Computed values

At the RPBE//rev-vdW-DF2 level, PtF6 (g) + 3 CH3CH(CH3)OH (g) = Pt (s) + 3 CH3C(CH3)O (g) + 6 HF (g) (remark: this method missed its lab check, putting depositions too far uphill) shows an electronic energy change of the reaction, ΔE of -6.81 eV, a ΔG_rxn (200 °C, each gas at 1 bar) of -10.76 eV, a ΔG_rxn (300 °C, each gas at 1 bar) of -11.51 eV and a ΔG_rxn (400 °C, each gas at 1 bar) of -12.26 eV.
According to r²SCAN+rVV10, one B atom on suspended 1H-WSe2 monolayer with a closest-spaced top–bottom pair of Se vacancies (at the top of the permeation barrier) (remark: bonds of the sheet break open) has a highest harmonic normal-mode frequency of the guest with all host atoms fixed of 835 cm-1, a guest harmonic frequency ω (mode 2 in descending order, sheet held rigid) of 701 cm-1 and a harmonic vibrational frequency of the guest, 3rd highest, sheet atoms fixed, negative = imaginary of -302 cm-1.
According to r²SCAN, a •N≡Ga3 dangling bond with the N replaced by Se, near the interface of Si3N4 on polar-face Al0.25Ga0.75N (1.0 Å inside Al0.25Ga0.75N from interface 2, Si3N4/Al0.25Ga0.75N on the (000-1) N face) (remark: one site in one model; shallow levels aren't counted) has an equilibrium trap charge state with the Fermi level at Ev of Al0.25Ga0.75N of 2 e and a lowest-energy charge state with the Fermi level at the Al0.25Ga0.75N CBM of 0.00 e.
At the r²SCAN level, Al-site Ga next to Al-site Hf (Ga_Al–Hf_Al) in wurtzite aluminium nitride (charge state -1) shows a Bader charge of one N atom 2.0 Å from the defect center of -2.20 e, a Bader charge of one N atom 2.2 Å from the defect center of -2.27 e, an average Bader charge of 2 N atoms 2.6 Å from the defect center of -2.24 e, an average Bader charge of 2 Al atoms 2.7 Å from the defect center of 2.41 e, an average Bader charge of 2 Al atoms 2.9 Å from the defect center of 2.41 e and an average Bader charge of 2 N atoms 3.0 Å from the defect center of -2.24 e.
According to r²SCAN+rVV10, a short-circuited metal/ferroelectric/metal stack of wurtzite Al0.67Sc0.33N (0001) on Mo(110), topped by W(110) (8 cation planes thick, ordered alloy with zigzag chains of the rarer cation, bcc Mo and bcc W strained to fit the film, abrupt single-domain model, polarized toward the top interface) (remark: not checked against measurements) has an out-of-plane electric field in the film (negative when opposite to the polarization) of 2.4 MV/cm.
According to GGA-PBEsol, the band of the Si-O stretch of O bonded to three Al and Si (mixed with the symmetric Al-O stretch of O bonded to three Al and Si; one mode per cell) at the reacting site after the step SiMe3(NMe2) → SiMe3* + NMe2* on clean alpha-Al2O3 (0001) (supercell cross-section 1.4 nm²) (remark: such values missed their lab check in r2SCAN+rVV10; other bonds also changed, which the equation doesn't show; the product may have lower forms; less sure, as it couples to atoms that were held) has a harmonic vibrational wavenumber ν̃ of 685 cm-1.
At the HSE level, Be-site B next to Be-site Li (B_Be–Li_Be) in wurtzite beryllium monoxide (P6_3mc) (minimum-energy configuration at every charge state) (remark: not checked against measurements) shows a relaxation volume ΔV_rel of the +1 charge state, Fermi energy at the valence band edge of 2.9 Å^3, a defect relaxation volume in charge state +1 at EF = E_CBM of 10.9 Å^3, a change in formation energy per unit tensile biaxial strain in the (001) plane for charge state +1 with the Fermi level at the valence band maximum of -17 meV/%, a lowest slope of formation energy vs. tensile strain among defect orientations, uniaxial stress along [100], charge +1, Fermi level at the valence band maximum of -21 meV/% and a formation energy change per unit tensile strain under [100] uniaxial stress, highest value over orientations, q = +1, EF at the valence band maximum of 18 meV/%.
According to DD-RSH-CAM, Mg-site Sb (Sb_Mg) in Zn3MgSe4 (P-43m) (ordered alloy) has an emission FWHM at 300 K for electron capture in charge state +2 of 0.34 eV.